{"formula": "Ga₈CuSc₂", "sg": "P4/mmm", "xc": "PET-OMat-S (machine-learned potential)", "elastic stiffness constant C44 [GPa]": 34.09, "ν_VRH": 0.313, "speed of sound (longitudinal, polycrystalline) [km/s]": 4.271, "polycrystalline shear wave velocity [km/s]": 2.230, "Debye temperature Θ_D from the average sound velocity [K]": 286.8}
{"formula": "SnGe₂O₆", "sg": "C222", "case": "at the lattice parameters of SnSi₂O₆", "xc": "GGA-PBEsol", "⟨d_NN⟩ [Å]": 1.728, "⟨d⟩ from the Ge site to its 4 NNs [Å]": 1.707}